Computed values

We ran DFT (r2SCAN) on Y5Pt2Bi (I4/mcm) and found that its 6p orbital population per Bi atom (occupied states) is 3.9 and its normalized first moment of the occupied Bi 6p projected density of states about EF is -3.00 eV.